Calculated properties

α-Al2O3 in R-3c, Cr_{Al} center, charge -1, spin 2, about C1 symmetry | r²SCAN on HSE06 geometries | net spin on all the Al atoms 0.04 electrons | net spin on all the Cr atoms 3.61 electrons | net spin on all the O atoms 0.35 electrons
AlN, (Li_{Al}–Ca_{Al}) defect complex, charge -2, spin 1/2, about Cs symmetry | PBEsol on HSE06 geometries | net spin on all the Al atoms 0.02 electrons | net spin on all the Ca atoms 0.04 electrons | net spin on all the Li atoms 0.01 electrons | net spin on all the N atoms 0.94 electrons